DFT results

compound & symmetry & case & functional & remark & result & lab value \\
\hline
reaction Rh(CH2CHCH2)(CO)2* + O* → Rh(CH2CHCH2)(CO)* + CO2* on the Rh(100) surface & - & - & r2SCAN+rVV10//rev-vdW-DF2 & the same calculation in rev-vdW-DF2 missed its lab check; the saddle is only one stage's, and another may be higher; DFT didn't follow the whole path & activation barrier with respect to the separately adsorbed reactants 1.21 eV & - \\
cubic AlSb & - & substitutional Ge impurity at the Al site, q = -1, Ge relaxed off-site to a vacancy–interstitial-like geometry, no electron–phonon scattering, defect density 1e20 cm⁻³ & PBEsol (partly with r2SCAN force constants) + T-matrix and Boltzmann transport & the same calculation in r2SCAN missed its lab check on dopants that give free carriers; the defect's scattering is probably a little low; from a small supercell, whose images affect the defect strongly & average rate of phonon scattering by defects at 0.5 THz from bond-stiffness changes alone 0.17 ns⁻¹; average rate of phonon scattering by defects at 1 THz from bond-stiffness changes alone 6.7 ns⁻¹; average rate of phonon scattering by defects at 1.5 THz from bond-stiffness changes alone 90 ns⁻¹; average rate of phonon scattering by defects at 2 THz from bond-stiffness changes alone 86 ns⁻¹; average rate of phonon scattering by defects at 3 THz from bond-stiffness changes alone 73 ns⁻¹ & - \\
O_i point defect near the interface of a-ZrO2 on a-Al2O3 & - & 5.3 Å past interface 1 into the amorphous ZrO2, for q = +2 bound to 1 O + 2 Zr, for q = -2 bound to 3 Zr & HSE & one site in one model; not converged with the cell's size; its depth differs with its charge; this method missed its lab check; includes rebonding & total mass-weighted displacement, 0/-2 25.9 amu^½ Å & - \\
HfSi2 & Cmcm & free-standing 3.16 nm thick (010) film, 21 atomic layers, both faces Si-terminated and cut 2.10 Å above the next Hf layer, 300 K, current along [001] & r²SCAN & not checked against measurements & Sharvin conductance per unit width with EF shifted by -0.2 eV 18.1 G₀/nm; Sharvin conductance per unit width with EF shifted by -0.1 eV 16.9 G₀/nm; Sharvin conductance per unit width with EF shifted by +0.1 eV 16.9 G₀/nm; Sharvin conductance per unit width with EF shifted by +0.2 eV 18.8 G₀/nm & - \\
bixbyite In2O3 & Ia-3 & Os on In's site, on the In site with 6 O neighbours at a mean 2.18 Å, net spin 2 μB at charge +3 and 3 μB at charge +2, in a metastable form at charge +3 & r²SCAN & one charge would lose its carrier to a band; from an extrapolated curve; such barriers missed their lab check, and real ones can be far lower & ΔEb for electron capture, q = +3 (classical, from potential energy curves along the configuration coordinate) 0.35 eV; Marcus-theory energy barrier to electron capture, initial charge +3 0.49 eV & - \\
cubic Co(354) surface & Fm-3m & non-reconstructed, misoriented from the (111) plane & LDA on rescaled PBEsol geometries & not checked against measurements & γ_surf 3.02 J/m^2 & Co (Fm-3m): mean surface energy 2.282 J/m² (high temperature, near melting point) \\
amorphous Ga-Zn-O with Ga:Zn = 2:1 & - & Zn atom (bonded to 4 O; 2.52 Å from the defect) at interstitial H (charge +1; as a hydroxyl; nearest metals Zn at 2.3 Å, Ga at 2.4 Å, Zn at 2.5 Å, Ga at 2.7 Å and Ga at 3.2 Å) & r²SCAN & not checked against measurements; a learned potential made the glass; includes a lasting rearrangement of the glass; without the cell's charged background, about 0.2 eV higher per unit of positive charge; with the core hole its sign may differ & initial-state zinc 1s core-electron binding energy minus its mean value in the film without defects 0.22 eV; Zn 1s BE shift (initial state only, same atom, defective minus pristine) -0.10 eV & - \\
ZrN(100) + 19.1 H/nm² (adsorbed on the bare surface) & - & reaction H(g) → H(surface), simulation cell with a 0.84 nm² cross-section parallel to the surface & RPBE//r2SCAN+rVV10 & not checked against measurements; a rebuilt layer, which a real surface needn't reach & ΔEr averaged over coverage from 0 to this value -2.22 eV & - \\
clean Si(001)-2×1 & - & reaction H2S(g) → SH* + H* (dissociative adsorption) at facing atoms of two dimer rows (bare Si and bare Si), 2.36 nm² cell & rev-vdW-DF2//r2SCAN+rVV10 & r2SCAN+rVV10 missed its lab check on barriers; a state with two lone dangling bonds may have a lower, spin-polarized form & ΔE‡ (from the adsorbed state) 0.18 eV; ETS − E(separated reactants) -0.75 eV; Ea,rev 1.28 eV & - \\
wurtzite AlN with Mg on 25% of the cation sites and Zr on 25% of the cation sites, with the dopants filling adjacent basal planes in turn & - & stress-free, Al24Mg12Zr12N48 cell, uniform polarization reversal through the layered hexagonal structure & HSE06 on r2SCAN+rVV10 geometries & - & computed E_gap (at the transition state) 3.40 eV & - \\
Ti3SiC2 & P63/mmc & interstitial Cr & r²SCAN & - & partial charge on chromium from Bader analysis -0.25 e; atomic magnetic moment of chromium 0.92 Bohr magnetons; trace of the relaxation volume tensor 10.8 Å^3; shortest chromium-silicon distance 2.24 angstrom; shortest chromium-titanium distance 2.52 angstrom & - \\
Mn at the coincidence interface of Ru(0001) with two sheets of graphene & - & one solute atom per 0.82 nm², matched at 13:16 surface cells, rotated by 13.9°, graphene strained by -1% and -1% & RPBE+D4 & not checked against measurements; an idealized interface, with no sites tried inside the graphene; its dispersion energy is unsure; its electronic state is unsure & lowest segregation energy, referenced to a substitutional site in bulk Ru (negative values favour segregation) -0.45 eV & - \\
amorphous In-Zn-O with In:Zn = 5:1 & - & O atom (neighbours Zn at 2.01 Å (which has 4 O), In at 2.04 Å (6 O), Zn at 2.07 Å (4 O), In at 2.11 Å (6 O)), pristine, quenched model 6, 1 eV broadening, energies calibrated against the measured ZnO peak & r2SCAN with a full core hole & such values missed their lab check; a learned potential made the glass & E_onset (O K-edge, σ = 0.25 Mb) 531.84 eV; centroid energy of the O K-edge absorption spectrum between 528 and 548 eV 538.47 eV; energy of the 1st of 3 peaks in the oxygen K-edge X-ray absorption spectrum 533.4 eV; position of the 2nd of 3 oxygen K-edge absorption peaks 535.9 eV; oxygen K-edge NEXAFS peak position (3rd peak out of 3) 539.3 eV & - \\
phosphorus outdiffusion at the copper (100) surface & - & θ = 1.7 P atoms nm⁻², segregation from the preferred site 2.15–4.3 Å deep to the preferred surface site & r2SCAN+rVV10 on rescaled rev-vdW-DF2 geometries & not checked against measurements; the saddle leads to a state with a displaced host atom & overall activation energy (no ZPE) 0.24 eV & - \\
the reaction NbI5* → NbI4* + I* on Si-terminated NbSi2(10-12) precovered with 7.8 Cl per nm² & - & 1.53 nm² cell & harmonic transition-state theory on r2SCAN+rVV10//rev-vdW-DF2 & the same calculation in rev-vdW-DF2 missed its lab check on clean surfaces' barriers; the layer has a lower arrangement that the search missed; the surface itself rearranges; counts from the reactant's rearranged layer; the top may be too high, as its layer is in a higher form than the reactant's; any barrier to entering the layer is left out; no saddle, as the path falls straight to the products; may be too fast, as any rise to the separated fragments isn't counted & log10 of the reactive sticking coefficient at 300 °C, neglecting site blocking by the layer -0.1 & - \\
binding of the NO3⁻ anion to [Bi(NO3)(H2O)7]²⁺ yielding [Bi(NO3)2(H2O)4]⁺ + 3 H2O in water & - & ligand, in any protonation state: nitrate & LC-ωPBE-D3(BJ)/SMD//B3LYP-D4 with no outer waters & the same calculation in ωB97M-V/SMD missed its lab check; the method's mean absolute error on like measurements is 10.4 log units & log10 of the stability constant at 25 °C 3.3 & - \\
wurtzite GaN & - & substitutional Ca impurity at the Ga site neighboring a vacant N site, net charge 0 e & r²SCAN & such values missed their lab check & average initial-state N 1s core-level shift (CLS, binding-energy scale) from pristine bulk for 2 atoms in the shell 2.7 Å from the defect center, lower in value of the shell's 2 environments -1.01 eV; initial-state N 1s core-level shift (CLS, binding-energy scale) from pristine bulk for one atom in the shell 2.7 Å from the defect center, higher in value of the shell's 2 site classes -0.93 eV; N 1s XPS binding energy shift from the pristine host (initial-state approximation, one atom 2.9 Å away from the defect center) 0.40 eV; initial-state N 1s core-level shift (CLS) in binding energy vs. pristine bulk, mean over 4 atoms 3.3 Å from the defect centre 0.25 eV; initial-state N 1s core-level shift (CLS) in binding energy vs. pristine bulk, mean over 2 atoms 3.7 Å from the defect centre 0.23 eV & - \\
amorphous InGaZnO4 with an amorphous SiO2 overlayer & - & Ga atom (bonded to 4 O at 1.78 to 1.93 Å; 4.3 Å from the defect's centre; 1.1 Å into the amorphous InGaZnO4 from the interface) at C on O's site with added H (charge +5; 5.2 Å into the amorphous InGaZnO4 from the interface) in a stack & HSE06 ΔSCF & atoms' shifts narrowly missed their lab check; one small model of the interface; includes a wider rearrangement of the stack; an unsure alignment; atoms move off their sites & Ga 2p CLS vs. mean BE inside defect-free a-InGaZnO4 0.84 eV & - \\
interfacial Ge in the Rh(111)/Al2O3(0001) coincidence interface (alpha polymorph of Al2O3, Al-terminated) & - & on the most strongly compressed Rh site, 0.75 nm²/solute, 3:1 matched surface cells, rotated 30°, Al2O3 strained by -2.2%/-2.2% & r²SCAN & not checked against measurements; an idealized interface, with no sites tried inside the Al2O3; the cell's two interfaces act on each other across the thin layer; the host has moments that may be an artifact & segregation energy from substitutional solution in bulk rhodium (negative when the solute is bound) -0.22 eV & - \\
ZrO2(-111) (monoclinic), hydroxylated, 4.5 bridging OH·nm⁻² & - & ordered monolayer of the aminosilane C10H17NSi (O-H* + R-SiMe2(NMe2) → O-SiMe2R* + HNMe2, R = phenyl), 2.25 molecules/nm², 1 per cell & r2SCAN+rVV10 on rev-vdW-DF2 geometries & this kind of calculation missed its lab check; such changes were mostly too negative & work function change upon coating (vacuum level shift, no band bending) -0.46 eV & - \\
cubic Mo3Al & Pm-3n & Ge diffusion via vacancies, starting from an Ge_Mo–V_Mo pair, whose minimum-energy arrangement puts Ge on the Al sublattice & PBEsol on r2SCAN geometries & not checked against measurements; an upper bound; activation energies built on it missed their lab check & 3D migration barrier 3.22 eV; energy of the highest solute–vacancy exchange transition state above the lowest-energy solute–vacancy pair 2.01 eV & - \\
amorphous SiOₓ with x = 1.75 (modelled as Si40O70) & - & reaction Si-O + HCl → Si-Cl + H-O of one molecule with one Si-O bond, at one 1.65 Å bond picked for a low transition state, with the attacked Si bonded to 3 O and 1 Si, and the leaving O to 2 Si at an angle of 146° to the bond & r2SCAN on r2SCAN+rVV10 geometries & the same calculation in r2SCAN+rVV10 missed its lab check on reaction energies; the glass is a bond-switching model & product-state energy with the free molecule plus empty glass as the zero of energy (negative = more stable) 0.19 eV & - \\
reaction Ti(N(CH3)2)4* → Ti(N(CH3)2)3* + N(CH3)2* on Si-terminated C54-TiSi2(111) precovered with 8.8 Si per nm² & - & 1.82 nm² of surface per periodic cell & optB88-vdW//rev-vdW-DF2 & the same calculation in rev-vdW-DF2 missed its lab check on clean surfaces' barriers; the barrier may be far too high, as the path may not begin at the reactant's lowest pose; the search may have missed a lower arrangement of the layer; the clean surface was searched harder than the layer; it binds differently on the clean surface; the clean surface's cell may differ in width & transition-state energy relative to that on the clean surface, both referenced to the gas phase 0.29 eV & - \\
hydroxyl-terminated beta-Ga2O3 (010) surface carrying 5.8 OH/nm² at terminal sites and 5.8 OH/nm² at bridging sites & - & C atom (in C2H3O2; bonded to 3 H and C) of the adsorbed product of the step OH* + AcOH → OAc* + H2O, at a coverage of 0.73/nm² & r2SCAN ΔSCF on r2SCAN+rVV10 geometries & not checked against measurements; the product may have lower forms & C 1s CLS vs. the C site with 3 H and one C as bonded neighbors in gas-phase AcOH -0.88 eV; C 1s BE shift due to initial-state effects (ref. C bound to 3 H and C in AcOH vapour) 0.15 eV; C 1s BE shift due to final-state effects (ref. C bound to 3 H and C in AcOH vapour) -1.03 eV & - \\